Computed values

[r2SCAN] tetragonal V₃Ni₁₀Cu₅Pb₂ [P-4m2]: ⟨γ⟩_Wulff = 0.65 J m-2, percentage of total facet area from the dominant form in the equilibrium morphology = 77 %, equilibrium morphology flatness = 6.56, elongation of the Wulff polyhedron = 1, degree of sphericity of the equilibrium crystal habit = 0.55, formation energy of a 5 nm nanoparticle = 0.049 eV per atom
[r2SCAN] tetragonal Na₂CdOsN₄ [I-42m], face: (0 0 1): ⟨γ⟩_Wulff = 0.68 J m-2, percentage of total facet area from the dominant form in the equilibrium morphology = 70 %, equilibrium morphology flatness = 1, elongation of the Wulff polyhedron = 1.1, degree of sphericity of the equilibrium crystal habit = 0.92, formation energy of a 5 nm nanoparticle = 0.123 eV per atom